DFT results

O vacancy with added 2 H near the interface of amorphous Al2O3 on ZnO(11-20), 0.5 Å into the amorphous Al2O3 from interface 1
functional: DFT (r2SCAN)
remark: one site in one model; a lower structure may be missing; the passivant doesn't stay bonded at the defect; includes a wider rearrangement of the stack; not checked against measurements
binding energy (positive if bound) relative to 2 separate atoms of interstitial H 4.2 Å into the amorphous Al2O3 (Fermi level at the VBM of ZnO): -4.69 eV